Simulation summary

With sX-LDA, we obtain for CsK4H5 in C2/m (-1.5% biaxial strain in the (001) plane, other dimensions held) a computed electronic band gap of 3.18 eV.
Calculations on AlLiCs₂Cl₆ in No. 225 (+2.25% biaxial strain in the (111) plane) with HSE06 yield a unit cell dimension a of 10.27 Å, a ρ_calc of 3.140 g/cm3, a mean NN distance of 2.647 Å, a smallest first-neighbour distance of aluminum of 2.360 Å, a longest Al bond length in the first coordination shell of 2.360 Å and an εzz (z normal to the (111) plane) of -0.961 %.
Calculations on CuNa₂CsO₂ in No. 139 with r2SCAN yield a lowest Γ-point phonon frequency excluding acoustic modes (imaginary reported as negative) of 41.54 cm-1, an average high-frequency dielectric constant of 3.647, a long-wavelength index of refraction (isotropic average) of 1.910 and a double refraction (ne − no) of -0.016.
With LDA, we obtain for V₂SSe₂Te in No. 156 (remark: doubtful) a formation energy from the elements of -0.70 eV/atom.
With PBEsol, we obtain for Cd₂MgSeTe₂ in No. 44 (remark: doubtful) an average high-frequency dielectric constant of 7.367 and a long-wavelength index of refraction (isotropic average) of 2.714.
With HSE06, we obtain for Ga₂Ag₂STe₃ in No. 5 (at 1.5 GPa) a unit cell dimension a of 12.92 Å, a cell length b of 6.248 Å, a lattice parameter c of 6.104 Å, a ρ_calc of 5.804 g/cm3 and a mean NN distance of 2.480 Å.
Calculations on CuNb₃ in No. 223 with mBEEF yield a computed electronic band gap of 0.00 eV.
Calculations on NbP₂ in No. 12 with LDA yield a cell volume per atom of 15.5 Å^3/atom.
Calculations on Tl₂CaI₄ in No. 12 (at 2 GPa) with PBEsol yield a cell volume per atom of 34.8 Å^3/atom.
With HISS+SOC, we obtain for Fe₄SrBaP₂As₂ in No. 38 a density of electronic states g(E) within roughly 0.4 eV on either side of the Fermi level of 0.246 states/eV per atom and an energy of mixing ΔE_mix (reference states: SrFe₂PAs and BaFe₂PAs, both in space group I4mm) of 8.017 meV/atom.
With revTPSS, we obtain for BiBa₃O in No. 221 (remark: doubtful: it includes the strain energy of another functional's geometry) a formation energy from the elements of -1.58 eV/atom.
Calculations on orthorhombic WO₃ in No. 60 (at 9 GPa) with r2SCAN (remark: without LO-TO splitting) yield a highest Γ-point phonon frequency of 1095 cm-1.
Calculations on Y₂AsN in No. 123 with r2SCAN (remark: without LO-TO splitting) yield a highest Γ-point phonon frequency of 287 cm-1.
With HSE06, we obtain for Cd₄SO₃ in No. 215 (remark: doubtful: it includes the strain energy of another functional's geometry) an energy of mixing ΔE_mix (reference states: CdS and CdO, both in space group F4̄3m) of 50.94 meV/atom.
With HSE06, we obtain for WTiSi in No. 129 a density of electronic states g(E) within roughly 0.2 eV on either side of the Fermi level of 0.564 states/eV per atom.
With PBEsol, we obtain for SnPbZnMgS₄ in No. 10 a cell volume per atom of 20.6 Å^3/atom.
With PBEsol, we obtain for SrGe₂Bi in No. 123 a cell volume per atom of 24.7 Å^3/atom.
Calculations on AgF in No. 194 (+1.2% biaxial strain in the (0001) plane) with PET-OMat-S (machine-learned potential) yield a lowest Γ-point phonon frequency excluding acoustic modes (imaginary reported as negative) of 50.15 cm-1.
With RS-DDH, we obtain for ZnTe (-1.2% uniaxial strain along [110]) a computed Eg^dir of 2.000 eV. In the lab, unstrained ZnTe (F-43m) shows a band gap of 2.3 eV (300 K).
With HSE06, we obtain for cubic ZnO₂ (+1% biaxial strain in the (001) plane) a lowest Γ-point phonon frequency excluding acoustic modes (imaginary reported as negative) of 131.3 cm-1.
With MS1, we obtain for Bi₂As₃P₃S₁₂ in No. 6 a computed electronic band gap of 0.90 eV.
Calculations on Zn2Hg2SeTe3 in P3m1 (-2.4% biaxial strain in the (10-10) plane) with HSE06 yield a computed electronic band gap of 0.36 eV.
Calculations on Ga₂MnV in No. 216 (on the lattice of VMnAl2) with PBEsol yield a largest local spin magnetic moment μ_spin of 0.000 μ_B.
Calculations on Pt₂Na₂P₂SO₇ in No. 8 with r2SCAN (remark: doubtful: the cell and its end members may not have kept one structure) yield an energy of mixing ΔE_mix (reference states: NaPtPS₄ and NaPtPO₄, both in space group I4/mcm) of 16.93 meV/atom.
Calculations on AgP3O6 in P2/m with HSE06 yield a formation energy from the elements of -0.97 eV/atom.
Calculations on InSc₂Ag in No. 123 with PET-OMat-S (machine-learned potential) yield a lowest Γ-point phonon frequency excluding acoustic modes (imaginary reported as negative) of 23.28 cm-1.
Calculations on MgNiRuZr in No. 216 (on the lattice of ZrRuNiIn) with r2SCAN yield a total magnetic moment per atom of 0.00 μB per atom.
With SevenNet-l3i5 (machine-learned potential), we obtain for Sr2SiGeN4 in I-4 a compression modulus of 121 GPa.
With PBEsol, we obtain for Cu₃AsS₄ in No. 215 (+1% uniaxial strain along [110]) a lowest Γ-point phonon frequency excluding acoustic modes (imaginary reported as negative) of 80.12 cm-1.
Calculations on InLiCs₂I₄ in No. 10 with PBEsol yield a compression modulus of 14 GPa.
With r2SCAN, we obtain for AuAgBeGeO₄ in No. 82 a formation energy from the elements of -1.30 eV/atom.
Calculations on Ti₆As in No. 162 with HSE06 (remark: without LO-TO splitting) yield a highest Γ-point phonon frequency of 363 cm-1.